{"formula": "single H atom adsorbed on the fcc Rh(111) surface in each periodic cell", "case": "periodic surface cell of 100 Å²", "xc": "PBEsol + Boltzmann transport", "remark": "the same calculation in r2SCAN missed its lab check", "diffuseness 1 - p of electron scattering (share of drift momentum lost, 0 if specular)": 0.642, "added resistivity times thickness per surface of a thick film [μΩ cm nm]": 3.35, "diffuse-scattering cross-section per defect [Å²]": 1.9, "rise in resistivity times thickness over the clean surface's, scaled to one defect per nm² [μΩ cm nm]": 0.10}
{"formula": "IrAl(110) surface, CsCl prototype, beneath a thin SiO2 film quenched from the melt", "case": "layer areal density 38 atoms/nm², average of 2 samples, 101 Å² in-plane cell", "xc": "LAK + Boltzmann transport", "remark": "the same calculation in r2SCAN missed its lab check on pure metals; a learned potential made the layer; a wider cell would probably scatter more", "diffuseness 1 - p of electron scattering (share of drift momentum lost, 0 if specular)": 0.452, "added resistivity times thickness per surface of a thick film (averaged over current directions) [μΩ cm nm]": 22.06, "added resistivity times thickness per surface of a thick film (current along [001]) [μΩ cm nm]": 15.91, "added resistivity times thickness per surface of a thick film (current along [1-10]) [μΩ cm nm]": 28.40}
{"formula": "Al-terminated L12 Al3Sc(100) under a thin melt-quenched TiN layer", "case": "layer areal density 43 atoms/nm², average of 2 samples, 134 Å² in-plane cell", "xc": "LAK + Boltzmann transport", "remark": "the same calculation in r2SCAN missed its lab check on pure metals; a learned potential made the layer; so thin a layer can crystallize, which makes the result depend on the cell", "diffuseness 1 - p of electron scattering (share of drift momentum lost, 0 if specular)": 0.817, "added resistivity times thickness per surface of a thick film [μΩ cm nm]": 21.95}
{"formula": "NiSi(010) surface, MnP prototype, beneath a thin Si3N4 film quenched from the melt", "case": "layer areal density 49 atoms/nm², average of 2 samples, 114 Å² in-plane cell", "xc": "PBEsol + Boltzmann transport", "remark": "the same calculation in r2SCAN missed its lab check on pure metals; a learned potential made the layer", "diffuseness 1 - p of electron scattering (share of drift momentum lost, 0 if specular)": 0.892, "added resistivity times thickness per surface of a thick film (averaged over current directions) [μΩ cm nm]": 19.40, "added resistivity times thickness per surface of a thick film (current along [100]) [μΩ cm nm]": 14.82, "added resistivity times thickness per surface of a thick film (current along [001]) [μΩ cm nm]": 23.97}
{"formula": "D019 Al3Y(0001) with a flat, clean surface", "case": "p(1×1) cell", "xc": "r²SCAN + Boltzmann transport", "remark": "this method missed its lab check on pure metals", "diffuseness 1 - p of electron scattering (share of drift momentum lost, 0 if specular)": 0.320, "added resistivity times thickness per surface of a thick film [μΩ cm nm]": 19.18, "diffuseness 1 - p of electron scattering (share of drift momentum lost, 0 if specular) (before relaxation)": 0.313, "added resistivity times thickness per surface of a thick film (if it were fully diffuse) [μΩ cm nm]": 59.98}
{"formula": "fcc Ir(111) roughened by a compact island of about half a monolayer of its own atoms", "case": "periodic surface cell of 102 Å²", "xc": "r²SCAN + Boltzmann transport", "remark": "this method missed its lab check", "diffuseness 1 - p of electron scattering (share of drift momentum lost, 0 if specular)": 0.825, "added resistivity times thickness per surface of a thick film [μΩ cm nm]": 4.83}
{"formula": "body-centred cubic molybdenum (211) surface carrying one tantalum adatom per surface cell", "case": "periodic surface cell of 146 Å²", "xc": "PBEsol + Boltzmann transport", "remark": "the same calculation in r2SCAN missed its lab check", "diffuseness 1 - p of electron scattering (share of drift momentum lost, 0 if specular)": 0.642, "added resistivity times thickness per surface of a thick film (averaged over current directions) [μΩ cm nm]": 7.16, "added resistivity times thickness per surface of a thick film (current along [1-1-1]) [μΩ cm nm]": 6.52, "added resistivity times thickness per surface of a thick film (current along [01-1]) [μΩ cm nm]": 7.80, "diffuse-scattering cross-section per defect [Å²]": 31.4, "rise in resistivity times thickness over the clean surface's, scaled to one defect per nm² [μΩ cm nm]": 3.50}
{"formula": "aluminum-terminated CsCl-type NiAl(111) with an atomically flat, uncontaminated surface", "case": "periodic surface cell of 128 Å²", "xc": "r²SCAN + Boltzmann transport", "remark": "this method missed its lab check on pure metals", "diffuseness 1 - p of electron scattering (share of drift momentum lost, 0 if specular)": 0.775, "added resistivity times thickness per surface of a thick film [μΩ cm nm]": 12.23, "diffuseness 1 - p of electron scattering (share of drift momentum lost, 0 if specular) (before relaxation)": 0.777, "added resistivity times thickness per surface of a thick film (if it were fully diffuse) [μΩ cm nm]": 15.79}